compound  system  functional  bond length from Sb to Cl [Å]  shortest bond length from Sb to hydroxide [Å]  longest bond length from Sb to hydroxide [Å]
SbCl(OH)5⁻ (aq)  singlet state, octahedral geometry  B3LYP-D4/C-PCM with no outer waters  2.509  1.995  2.019